DFT results

Task: estimate the r²SCAN result for GaSb: GaSb with 2 Si added, and 1 Ga and 2 Sb removed, in charge state −2, structure 3c06ac.
Answer: energy relative to the initial configuration -0.40 eV

Q: What does r2SCAN+rVV10 give for tetragonal GeTeTh (space group I4/mmm)?
A: The magnetic moment per atom is 0.00 Bohr magnetons per atom.